Compound; Space group; Functional; Remark; Result
CaRhIn4; Pmma; r2SCAN + spin-orbit coupling; The undoped crystal's own electrons and holes change the coefficient by 10 μV/K or more up to 10²⁰ per cm³ at 300 K, up to 10²¹ at 600 K and up to 10²¹ at 900 K, and the second set's often at heavier doping and lower temperature too. Those values hang on the overlap, and on giving electrons and holes the same relaxation time. HSE06 gives these bands no gap; "c-axis Seebeck coefficient α_c (undoped, T = 300 K) 1 uV/K; c-axis Seebeck coefficient α_c (undoped, T = 600 K) 1 uV/K; c-axis Seebeck coefficient α_c (undoped, T = 900 K) 2 uV/K"
Ca₄SbAsO; I4mm; r2SCAN + spin-orbit coupling; -; Seebeck coefficient S of the undoped material at 600 K -304 uV/K
As₈Te₉; R-3m; r2SCAN + spin-orbit coupling; The undoped crystal's own electrons and holes change the coefficient by 10 μV/K or more up to 10¹⁹ per cm³ at 300 K, up to 10²⁰ at 600 K and up to 10²⁰ at 900 K, and the second set's often at heavier doping and lower temperature too. Those values, of which some even have their sign reversed, hang on the overlap, and on giving electrons and holes the same relaxation time. r2SCAN can close a real gap. HSE06 gives these bands no gap; "Seebeck coefficient S of the undoped material at 600 K -19 uV/K; Seebeck coefficient S of the undoped material at 900 K -35 uV/K"
tungsten molybdenum sulfide (WMoS₄); P-6m2; r2SCAN + spin-orbit coupling; The undoped crystal's own electrons and holes change the coefficient by 10 μV/K or more up to 10¹⁸ per cm³ at 900 K, and the second set's often at heavier doping and lower temperature too. Those values hang on the gap, and on giving electrons and holes the same relaxation time. r2SCAN usually makes a gap too narrow. HSE06 gives these bands a gap of 1.34 eV; c-axis Seebeck coefficient α_c (undoped, T = 900 K) 26 uV/K